Task: estimate the AK13 result for GeSi$_{4}$C$_{5}$ in Imm2 (at the lattice parameters of SnSi$_{4}$C$_{5}$).
Answer: calculated minimum direct energy gap 2.240 eV